{"compound": "CaBiRuO6", "space_group": "P-31c", "system": "at 600 kelvin", "method": "r²SCAN", "cubic anharmonic force as a percentage of the harmonic force at classical thermal displacements": 21, "four-phonon percentage of the total scattering rate of heat-carrying phonons": 8, "coherence contribution to lattice thermal conductivity in percent": 13}
{"compound": "RbAgTe", "space_group": "P63/mmc", "system": "at 300 kelvin", "method": "r2SCAN+rVV10", "cubic anharmonic force as a percentage of the harmonic force at classical thermal displacements": 28, "four-phonon percentage of the total scattering rate of heat-carrying phonons": 18, "coherence contribution to lattice thermal conductivity in percent": 4}